First-principles data

Formula & Case & Theory & Remark & ¹⁷O quadrupole coupling constant (C_Q) [MHz] \\
\hline
InGaZnO₄ in a low-density amorphous state at 5.53 g/cm³ & O atom (bonded to 1 In and 2 Ga at 1.83 to 2.12 Å), defect-free, quenched sample 5 & LAK on r2SCAN geometries & such values missed their lab check; a learned potential made the glass & 2.78 \\